Formula  System  Method  Remark  Reactive adsorption energy from the gas (negative if exothermic) [eV]
hexafluorobutadiene adsorbed on Si0.5Ge0.5(100)-(2×1), with one H on each dimer atom  coverage 0.82 per nm², reacted: 1 of its C on 1 Ge, 1 of its C on 1 Si, inserted into a surface bond, and in the surface 1 Ge-Si bond opened  HSE06-D3//r2SCAN+rVV10  not checked against measurements; one random arrangement of the alloy; other products may be lower  -0.87
EtSH adsorbed on bare β-Mo2N(001)  coverage 0.69 per nm², reacted: split into C2H5S (on Mo) and H (on Mo), 1 S-H bond opened  rev-vdW-DF2  the same calculation in r2SCAN+rVV10 missed its lab check; the surface is metastable, as it has a lower form; other products may be lower  -2.84
SiH4 adsorbed on bare monoclinic WO3(001)  coverage 0.92 per nm², reacted: split into SiH3 (on O) and H (on O), 1 Si-H bond opened  r2SCAN+rVV10  not checked against measurements; electrons probably enter the slab's conduction band, so it's sensitive to the cell and method; other products may be lower  -1.74
ClF₃ adsorbate on the (101) surface of α-cristobalite SiO₂ with a single silanol coverage of 4.9 per nm²  coverage 0.61 per nm², reacted: split into OHF2Cl (with OH from the surface, unbound) and F (on Si), 1 Cl-F bond opened  rev-vdW-DF2//r2SCAN+rVV10  the same calculation in r2SCAN+rVV10 missed its lab check; other products may be lower  -1.00
MoO₂Cl₂/Cu(111), clean surface  coverage 1.14 per nm², reacted: split into MoO2Cl (on Cu) and Cl (on Cu), 1 Mo-Cl bond opened  r2SCAN+rVV10  this method missed its lab check; other products may be lower  -1.91
HCOOH adsorbed on Si(100)-(2×1), with one OH and one H on each dimer, and every OH on the same side of the row  coverage 0.85 per nm², reacted: 1 of its O on 1 Si, its C on 1 Si, inserted into a surface bond, and in the surface 1 Si-Si bond opened  rev-vdW-DF2//r2SCAN+rVV10  not checked against measurements; other products may be lower  -0.86
ClF3 adsorbed on hydroxylated monoclinic HfO2(-111), with 2.3 terminal OH and 2.3 bridging OH per nm²  coverage 0.76 per nm², reacted: split into F2Cl (on Hf) and F (on Hf), 1 Cl-F bond opened  RPBE-D3//r2SCAN+rVV10  not checked against measurements; other products may be lower  -2.41
CoCp2 adsorbed on bare RuAl(110)  coverage 1.00 per nm², reacted: split into CoC10H8 (on Ru) and 2 × H (on Ru), 2 C-H bonds opened  r2SCAN+rVV10  this method missed its lab check; other products may be lower  -3.46